Computed values

1. TlTeOF5 in Cm: r²SCAN+rVV10 volume 16.1 Å³/atom
2. (NH4)2Se4 in C2: DD-RSH-CAM with spin-orbit coupling calculated band gap 2.82 eV